tetragonal V3CoNi2 (P4/mmm); DFT-PBEsol (remark: without LO-TO splitting); highest-frequency Γ mode without LO–TO splitting: 306 cm⁻¹